Calculated properties

According to r2SCAN, tetragonal GaZn$_{2}$Zr (space group I4/mmm) has a DOS near E$_{F}$ (about ±0.2 eV) of 0.523 states/eV per atom, a Fermi-surface average of v$_{F}$ of 6.085 10⁵ m/s, a free-carrier plasma energy averaged over all directions of 5.760 eV, a ħω_p,ab of 5.307 eV, a Drude plasma frequency for light polarized along c of 6.572 eV and a bulk resistivity × MFP, directional mean of 9.993 10⁻¹⁶ Ω m².

According to HSE06, MgZnNa2F6 (space group Fm-3m) has a calculated smallest direct gap of 7.208 eV.